Calculated properties

r²SCAN+rVV10 predicts that a V_O–NH complex near the a-HfO₂/monolayer WS₂ interface (1.1 Å into the a-HfO₂ from interface 1) (remark: one site in one model; a metastable level in HSE06; the passivant doesn't stay bonded at the defect; the same calculation in HSE06 missed its lab check) has a (+2/+1) charge transition level above the VBM of monolayer WS₂ of 0.98 eV.